According to SevenNet-l3i5 (machine-learned potential), Ba₃Lu₄O₉ [R32, No. 155] has a shear modulus (Hill average) of 56.08 GPa, a Young's modulus (Hill average) of 143.2 GPa, an elastic constant C11 of 196.7 GPa, an elastic constant C12 of 75.91 GPa, an elastic constant C13 of 50.22 GPa and an elastic constant C33 of 217.7 GPa.
At the SevenNet-0 (machine-learned potential) level, HfTi₃Ta₄Cr₄ [P2/m, No. 10] shows a shear modulus (Hill average) of 40.08 GPa, a Young's modulus (Hill average) of 112.2 GPa, a highest zone-centre vibration of the computed cell of 270.8 cm⁻¹, an energy of mixing from TiTaCr and HfTaCr in the Imma structure of -2.168 meV/atom, a Poisson's ratio (Hill average) of 0.399 and a longitudinal speed of sound in a polycrystal of 4.681 km/s.
At the DFT-PBEsol level, Pb₂SSe [Cm, No. 8] shows a shear modulus (Hill average) of 31.15 GPa, a Young's modulus (Hill average) of 78.94 GPa and a Poisson's ratio (Hill average) of 0.267.
According to MACE-MPA-0 (machine-learned potential), La₂Pd₄Pt₂Ga [C2/m, No. 12] has a shear modulus (Hill average) of 34.55 GPa, a Young's modulus (Hill average) of 93.85 GPa, a highest zone-centre vibration of the computed cell of 240.3 cm⁻¹, an energy of mixing from La2Pt6Ga and La2Pd6Ga in the C2/m structure of -9.145 meV/atom, a Poisson's ratio (Hill average) of 0.358 and a longitudinal speed of sound in a polycrystal of 3.775 km/s.